Simulation summary

Ga2Al5P4Sb3 in R3m | r2SCAN meta-GGA | formation energy: -0.4 eV/atom
TiSe<sub>2</sub> (titanium diselenide) in No. 227 | GGA-PBEsol | formation energy: -1.1 eV/atom
Mg<sub>3</sub>IrAu<sub>2</sub> in No. 123 | PET-OMat-S (machine-learned potential) | formation energy: -0.5 eV/atom
Ti4Cu3Ag3 in Amm2 | PET-OMat-S (machine-learned potential) (remark: not the ground state) | formation energy: 0.0 eV/atom
Si4CSn3 in Cm | GGA-PBEsol | formation energy: 0.3 eV/atom
Ti<sub>3</sub>N<sub>4</sub> (titanium(IV) nitride) in No. 62 | PET-OMAD-S+D3(BJ) (machine-learned potential) | formation energy: -1.6 eV/atom
Rb<sub>2</sub>CaSn in No. 63 | SG4 | formation energy: -0.1 eV/atom
ScAgGa in No. 189 | MACE-MPA-0 (machine-learned potential) | formation energy: -0.4 eV/atom
In<sub>4</sub>AlP<sub>4</sub>As in No. 119 | PET-OMat-S (machine-learned potential) | formation energy: -0.3 eV/atom
NiIrCu<sub>12</sub> in No. 2 | GGA-PBEsol | formation energy: 0.0 eV/atom
ordered InTe<sub>0.25</sub>S<sub>0.75</sub> in No. 6 | r2SCAN meta-GGA | formation energy: -0.6 eV/atom
MgZnGe4O10 in C2 | GGA-PBEsol | formation energy: -1.9 eV/atom
Hf<sub>2</sub>Zr<sub>2</sub>SnS<sub>10</sub> in No. 12, 2D form, 1 layer | rVV10 | formation energy: -1.3 eV/atom
ScTiRu<sub>6</sub>B in No. 216 | SOGGA | formation energy: -0.2 eV/atom
HfTi<sub>3</sub>Ni<sub>4</sub>Si<sub>4</sub> in No. 215 | rSCAN (remark: doubtful: it includes the strain energy of another functional's geometry) | formation energy: -0.8 eV/atom
Sb<sub>2</sub>SeTe<sub>2</sub> in No. 12, 2D form, 1 layer | r2SCAN+D3(BJ) | formation energy: -0.1 eV/atom